Calculated properties

According to DD-PBE0 on HSE06 geometries, a F–vacancy defect pair (F_C–v_Si) in 4H-CSi (4H polytype, charge +2, spin 3/2, on the hexagonal site of Si and the quasi-cubic site of C, about Cs symmetry, nucleus: Si with 4 C at 1.85 to 1.90 Å, 1.85 Å from the atom with the most spin, mean of 2 alike, the lower in isotropic coupling's size of 2 such) (remark: a state with opposed spins is lower; not HSE06's ground state; the isotropic part lacks core polarization) has an isotropic hyperfine interaction with the ²⁹Si nucleus of 10.2 MHz and an anisotropic HF interaction constant b for ²⁹Si (defined by A∥ = a + 2b) of 0.10 MHz. According to RPBE on rev-vdW-DF2 geometries, single Nb atom on freestanding pristine monolayer TaS2 in the 1H phase (remark: not checked against measurements) has a permeation barrier across the sheet, referenced to the landing site of 2.99 eV. According to r2SCAN+rVV10, a surface Rh atom (bonded to 9 Rh, and to C of the adsorbate; 0.1 Å above the adsorbate-free surface's top heavy atom; one of 2 alike) beside intact adsorbed benzotriazole on bare Rh(111) (coverage 1.01 per nm²) has a d_min(Rh–Rh) of 2.66 angstrom, a longest Rh–Rh bond length of 2.75 angstrom and a r(Rh_surf–C_ads) of 2.15 angstrom. According to rev-vdW-DF2, the band of the Ge-C stretch of CH3 bonded to Ge (one mode per cell) at the reacting site after the step SiH3CH3(g) → SiH3* + CH3* (at neighbouring atoms of two dimers in one row (bare Ge and bare Ge)) on otherwise H-covered Si(001)-2×1 (2.4 nm² cell) (remark: the product may have lower forms) has a vibrational frequency in the harmonic approximation of 546 1/cm. At the r2SCAN with HSE06 band edges level, a Ga-on-Si substitution (Ga_Si) in α-quartz O2Si (P3_221) (Δμi = 0 for all elements, relative to the elemental phases) (remark: not converged with the cell's size; not checked against measurements) shows a formation energy with the Fermi level at midgap of 3.98 eV and a thermodynamically stable charge state at EF = E_VBM + Eg/2 of -1 e. According to TASK, an O vacancy with added S near the interface of amorphous Al2O3 on amorphous InGaZnO4 (1.5 Å into the amorphous InGaZnO4 from interface 1) (remark: one site in one model; a metastable level in HSE06; the glass itself may hold the carrier; the same calculation in HSE06 missed its lab check) has a (+1/0) charge transition level above the VBM of amorphous InGaZnO4 of 0.11 eV. At the r2SCAN (VASP) level, zinc replacing gallium at the intrinsic stacking fault on the (111) plane in gallium arsenide (GaAs) (F-43m) (defect charge of -1) (remark: not checked against measurements; uncertain by about 0.005 eV from the potential step across the fault) shows a dopant segregation energy at the site closest to the fault plane, taken from the side of the polar fault with the lower dopant energy, negative values meaning segregation is favored of 0.014 eV and a minimum segregation energy over sites near the planar fault, for the side of the polar fault on which the defect has the lower energy, negative if bound to the fault of 0.002 eV. According to DD-r2SCAN + one-dimensional multiphonon theory with HSE06 coupling, a Ta-on-Hf substitution (Ta_Hf) in ferroelectric orthorhombic HfO2 (spin magnetic moments of 1 and 0 μB in charge states -2 and -3, respectively, metastable in charge state -3) (remark: one charge is never the lowest (negative U); such values missed their lab check badly, and real capture can be far faster) has a σn (direct multiphonon, 300 K, q = -2) of 6.3e-18 cm².